DFT results

* GaB₂N₂Sb in P3m1: LAK density of states within about 0.4 eV of the Fermi level 0.139 states/eV per atom
* AuIn in P4/nmm: HSE06 density of states within about 0.4 eV of the Fermi level 0.261 states/eV per atom
* Ag₃AsO₄ (silver(I) arsenate) in P4̄3n: LDA density of states within about 0.4 eV of the Fermi level 0.318 states/eV per atom
* Zr8Pt2AgAu in I4/mmm, -1.6% biaxial strain in the (100) plane: r²SCAN-L density of states within about 0.4 eV of the Fermi level 0.645 states/eV per atom
* Sc₆CoNi₃Zn₂ in I4mm, -0.8% isotropic strain within the (001) plane: PBEsol density of states within about 0.4 eV of the Fermi level 0.697 states/eV per atom, energy relative to the unstrained cell 1.379 meV/atom, mean in-plane stress, positive in tension -1.521 GPa
* IrPtO4 in Cmmm: LDA density of states within about 0.4 eV of the Fermi level 0.544 states/eV per atom
* HfCoNiIn in I4̄m2: BEEF-vdW density of states within about 0.4 eV of the Fermi level 0.739 states/eV per atom, spin polarisation near the Fermi level -14.74 %, largest spin moment on one atom 0.871 μB
* W₂OF₈ in C2/m: vdW-DF-C09 density of states within about 0.4 eV of the Fermi level 0.485 states/eV per atom
* Mg3Sc6Hf2Ti in Cmmm: r2SCAN density of states within about 0.4 eV of the Fermi level 0.991 states/eV per atom, highest zone-centre vibration of the computed cell 250.2 cm⁻¹, energy of mixing from MgSc2Hf and MgSc2Ti in the P4/mmm structure 5.325 meV/atom
* RuO₂ (ruthenium(IV) oxide) in P4₂/mnm: WC density of states within about 0.4 eV of the Fermi level 0.701 states/eV per atom
* TaGa₂ in P4/mmm: vdW-DF3-opt2 density of states within about 0.4 eV of the Fermi level 0.539 states/eV per atom
* Ca₅Ag in P4/mmm: BEEF-vdW density of states within about 0.4 eV of the Fermi level 1.060 states/eV per atom